{"compound": "GaInBa3P4", "space_group": "P212121", "system": "no spin", "method": "r²SCAN", "cell volume per atom [A^3/atom]": 29}